First-principles data

r2SCAN meta-GGA predicts that ZrCo4P2 [P42/mnm, tetragonal] has a formation energy per atom of -0.69 eV per atom. r2SCAN meta-GGA predicts that Sr5SnGe2 [I4/mcm, tetragonal] has a principal EFG component Vzz at the Sn site of -1.38 ×10²¹ V/m², a η of the EFG at Sn of 0.00, a principal EFG component Vzz at the Ge site of 12.4 ×10²¹ V/m², a η of the EFG at Ge of 0.14, an abs(CQ) for Ge of 58.7 MHz and a maximum germanium nuclear quadrupole resonance (NQR) frequency of 9.76 MHz.